Crystal; Space group; Case; Theory; Density of electronic states g(E) within roughly 0.4 eV on either side of the Fermi level [states/eV per atom]
Hf₃Ti₇Ga₃Sb₃; #189; As(Sb), on 1 of 6 sublattice sites; vdW-DF3-opt1; 0.751